[DFT-HSE06] zinc aluminate (I4₁/amd), In at the Zn position, 1 out of 4: computed widest gap near the Fermi level = 4.407 eV, computed gap between filled and empty levels = 0.000 eV
[DFT-r2SCAN] Li2BrCl (P4/mmm): elastic Debye temperature = 338.4 K
[LAK] PtPdSi (C2/m), In substituting for Pd, 1 in 8 (remark: doubtful: it includes the strain energy of another functional's geometry): substitution energy = 2.01 eV
[DFT-PBE] ordered WGe₀.₅Si₁.₅ (Amm2), (010) slab, d_slab = 9.2 Å: work function = 4.39 eV
[DFT-r2SCAN] niggliite (SnPt): density of states within about 0.4 eV of the Fermi level = 0.354 states/eV per atom
[MACE-MPA-0 (machine-learned potential)] SiGe3As4O2 (P1): transverse speed of sound in a polycrystal = 2.229 km/s, elastic Debye temperature = 260.9 K
[DFT-PBE] TaSiC₂ (P-4m2): density of states within about 0.4 eV of the Fermi level = 0.516 states/eV per atom
[DFT (LDA)] WNbTaSe₄S₂ (Cm) (remark: doubtful: the average over energy may be far from the value at the Fermi level itself, and can even change the other way): density of states within about 0.4 eV of the Fermi level = 0.397 states/eV per atom
[DFT-r2SCAN] GeSi3C3Sn (P3m1), (11-20) surface, 8.5 Å film: work function = 4.75 eV
[PBE+D3(BJ)] ordered InSe₀.₅S₀.₅ (P6₃mc): volume = 27.7 Å³ per atom
[DFT-r2SCAN] ordered Cd₀.₅Zn₀.₅Se (R3m), (11-20) slab, d_slab = 6.2 Å: mean distance to the nearest neighbour = 2.460 Å, distance between the film's outermost nuclei = 4.657 Å, shortest distance between two atoms = 2.385 Å
[DFT-r2SCAN] indium(II) telluride, I at the Te position in a sheet, doped with 25% iodine (remark: doubtful): work function = 4.15 eV